Within HSE06+D3, a 2D form of PbZnSeTe (bilayer, one layer rotated by 180°, Se at the hollow site) (remark: doubtful) is found to have a VBM depth below vacuum of 5.7 eV.
A 2D form of VSe2H was studied in TASK, where its VBM depth below vacuum equals 6.0 eV.
A 2D form of Po3Bi2 was studied in HSE06+D3, where its VBM depth below vacuum equals 5.2 eV.
A sheet of NiO2 (two layers, parallel, O over Ni) was studied in rVV10, where its VBM depth below vacuum equals 8.2 eV.
Within WC, a 2D form of Sc2Se3 (bilayer, parallel stacking, Se over Se) is found to have a VBM depth below vacuum of 6.3 eV.
A 2D form of GaTeSiAs (bilayer, 0° twist, Te atop Si) was studied in rev-vdW-DF2 (remark: doubtful), where its VBM depth below vacuum equals 5.4 eV.
A 2D form of GaSe (two monolayers stacked with a 180° twist, selenium above selenium) was studied in rev-vdW-DF2, where its VBM depth below vacuum equals 5.8 eV.
Within HISS+SOC, a 2D form of LuOBr (180°-twisted bilayer, Br-on-O stacking) is found to have a VBM depth below vacuum of 8.2 eV.
A sheet of Te2As2S (two layers, parallel, Te over S) was studied in r²SCAN+D3(BJ), where its VBM depth below vacuum equals 4.9 eV.
A 2D form of Po2Bi2S was studied in PBEsol+D3, where its VBM depth below vacuum equals 4.9 eV.
A 2D form of SnAt2 was studied in LDA+SOC, where its VBM depth below vacuum equals 5.2 eV.
Within rSCAN, a 2D form of SnGeTe2 (bilayer, 0° twist, Sn atop Te) (remark: doubtful) is found to have a VBM depth below vacuum of 4.9 eV.
Within r²SCAN+rVV10, a 2D form of CrSCl (bilayer, 0° twist, Cl atop Cr) (remark: doubtful) is found to have a VBM depth below vacuum of 7.0 eV.
Within r²SCAN+D3(BJ), a sheet of SiS2 (two layers, parallel, S over a deeper S) is found to have a VBM depth below vacuum of 6.7 eV.
Within LDA, a 2D form of In2SeS (two stacked monolayers, same orientation, sulfur over hollow sites) (remark: doubtful) is found to have a VBM depth below vacuum of 5.8 eV.